First-principles data

compound & theory & remark & log10 k$_{fwd}$ (s⁻¹) at 200 °C & log10 k$_{fwd}$ (s⁻¹) at 300 °C & log10 k$_{fwd}$ (s⁻¹) at 400 °C & log10 of the reverse rate constant in s⁻¹ at 300 °C, per site at unit coverages \\
\hline
CH$_3$CHCHCH$_2$(a) → CH$_2$CHCHCH$_2$(a) + H(a) on the Ir(111) facet & harmonic transition-state theory on r2SCAN+rVV10//rev-vdW-DF2 & the same calculation in rev-vdW-DF2 missed its lab check on barriers & 7.8 & 8.6 & 9.2 & 5.8 \\